Compound & Space group & System & Theory & Remark & Result \\
\hline
TiPt3Se8 & P2/m & - & r²SCAN+D3(BJ) & - & a 6.341 Å; b lattice parameter 3.687 Å; unit cell dimension c 11.09 Å; mass density 8.099 g/cm3; mean nearest-neighbor separation 2.522 Å; cell angle beta (conventional cell) 90.45 deg \\
Cs$_{3}$FeBr$_{5}$ & I4/mcm, no. 140 & - & HSE & - & computed largest energy gap near the Fermi level 3.411 eV; computed energy gap between occupied and unoccupied states 3.411 eV; largest local magnetic moment (spin contribution) 3.618 μB \\
Sc$_{5}$Al$_{3}$Ir$_{4}$Co$_{2}$Ni$_{2}$ & Pm, no. 6 & - & SevenNet-0 (machine-learned potential) & - & E$_{f}$ -0.83 eV per atom \\
Fe3Pt2Ni & P4/mmm & (110) surface, 7.5 Å film & r²SCAN & - & net magnetization 1.85 μB/atom \\
(100) BaAg$_{2}$In$_{2}$ surface & P4/nmm, no. 129 & 9.5 Å slab & vdW-DF3-opt1 & - & density of states within about 0.2 eV of the Fermi energy 0.780 states/eV per atom \\
SnMoSe$_{3}$Te & Pm, no. 6 & isolated sheet, 1 layer thick & HSE12s & - & density of states within about 0.2 eV of the Fermi energy 0.189 states/eV per atom \\
Bi2Te2Se & P21/m & (100) surface, 12.3 Å film & SG4 & doubtful: it includes the strain energy of another functional's geometry & E$_{surf}$ 0.14 J/m^2 \\
Mg$_{7}$PdC$_{4}$ & Fd-3m, no. 227 & distant dopant pair & PBEsol+SOC & doubtful: it includes the strain energy of another functional's geometry & pair binding energy (negative = bound) -0.884 eV \\